Computed values

Within r²SCAN, bismuth(III) arsenate (BiAsO4) (space group I41/amd) is found to have an electron effective mass in the ab plane of 1.1 m_e and a me* along c of 2.2 m_e. Within r²SCAN+rVV10, PbNp2Br8 (space group C2/m) is found to have an electron effective mass me* along the b direction of 5.4 m_e and an electron mass 10° off the c-axis of 21 m_e. W2MoS6 (space group P3m1) was studied in r²SCAN+rVV10, where its electron effective mass in the ab plane equals 0.48 m_e. Within r²SCAN+rVV10, Pb4STe3 (space group P4/mmm) is found to have an electron effective mass in the ab plane of 0.24 m_e and a me* along c of 0.16 m_e. cupric fluoride (CuF2) (space group C2/m) was studied in r²SCAN, where its electron effective mass me* along the b direction equals 3.4 m_e, its electron effective mass along a direction 2° from [100] equals 3.5 m_e and its effective mass of electrons at an angle of 2° to the normal of the ab plane equals 40 m_e. Within r²SCAN+rVV10, As4Cl2Cu2S3 (space group P21/m) is found to have an electron effective mass me* along the b direction of 0.97 m_e, an electron m* at 15° relative to [101] of 1.3 m_e and an electron m* at 21° relative to [10−1] of 3.0 m_e. Within r²SCAN+rVV10, LiCeEuSe3 (space group Cmcm) is found to have an electron effective mass along the a axis of 0.75 m_e, an electron effective mass me* along the b direction of 1.0 m_e and a me* along c of 1.5 m_e. CaSb4O4(SO4)2(OH)2·2H2O (space group C2/c) was studied in r²SCAN+rVV10, where its me* along c equals 0.58 m_e, its electron effective mass me* along the b direction equals 1.6 m_e and its effective electron mass along a* equals 4.7 m_e. Sr2HfO4 (space group I41/acd) was studied in r²SCAN, where its electron effective mass in the ab plane equals 0.39 m_e and its me* along c equals 0.57 m_e. AsAu2Cs (space group Cmcm) was studied in r²SCAN+rVV10, where its electron effective mass along the a axis equals 0.084 m_e, its me* along c equals 0.53 m_e and its electron effective mass me* along the b direction equals 1.4 m_e. BrCl3PdTl2 (space group Amm2) was studied in r²SCAN+rVV10, where its me* along c equals 0.59 m_e, its electron effective mass me* along the b direction equals 0.66 m_e and its electron effective mass along the a axis equals 3.6 m_e. Cu3O16W4Zn (space group P1) was studied in r²SCAN, where its me* at 11° from the (100) plane normal equals 9.7 m_e and its electron m* at 25° relative to [01−1] equals 27 m_e. Cu2S2SeZr (space group C2/m) was studied in r²SCAN, where its electron effective mass me* along the b direction equals 0.42 m_e, its electron m* at 12° relative to [101] equals 1.1 m_e and its electron mass 25° off the c-axis equals 2.5 m_e. Within r²SCAN, LiNa2PS4 (space group I-42m) is found to have an electron effective mass in the ab plane of 0.61 m_e and a me* along c of 0.83 m_e. Within r²SCAN, BK2LiO3 (space group C2) is found to have a me* at 30° from the (100) plane normal of 0.46 m_e, an electron effective mass me* along the b direction of 0.57 m_e and an electron mass 30° off the c-axis of 0.62 m_e. RbPuO3(SeO3) (space group P1) was studied in r²SCAN, where its electron effective mass along a direction 2° from [100] equals 22 m_e.